DFT results

Compound  Symmetry  Theory  Remark  Debye temperature from elastic wave velocities [K]
monoclinic CaAsH  P2$_1$/m  PBEsol0+SOC  -  352.6
orthorhombic Cu$_2$ZnSnSe$_2$Te$_2$  Fmm2  DFT (PBEsol)  -  224.4
Sn2GeSi  C2/m  MACE-MPA-0 (machine-learned potential)  -  226.0
monoclinic Mg$_2$Sn$_2$P$_3$Sb  C2  SevenNet-0 (machine-learned potential)  -  229.4
MgNiGa  I4mm  DFT (r2SCAN)  -  391.9
tetragonal Mg$_2$CdZnTe$_4$  I-4  DFT (PBEsol)  -  182.7
BaSr8As6  R-3  DFT (PBEsol)  -  204.3
trigonal SrInGa  P3m1  hybrid DFT (HSE06)  doubtful: it relaxed to a cell whose proportions differ from the given one's by over 8%  243.9
orthorhombic GaAl$_3$As$_3$Bi  Pmm2  DFT (PBEsol)  -  300.0
monoclinic In$_2$Ga$_2$PSbAs$_2$  Pm  DFT (PBEsol)  -  269.4
tetragonal PdCuAl$_2$  P4/mmm  DFT (PBEsol)  -  387.6
monoclinic Li$_2$CdSiS$_3$Te  Cm  PET-MAD-S 1.6 (machine-learned potential)  -  272.0
monoclinic Ba$_2$MgIn$_3$  Cm  hybrid DFT (HSE06)  -  206.9
CaLaZn4  Imm2  DFT (PBEsol)  -  236.9
monoclinic Ag$_2$La$_2$ON$_3$  Pm  hybrid DFT (HSE06)  -  329.6
tetragonal LaY$_2$Ga  P4/mmm  DFT (PBEsol)  -  243.5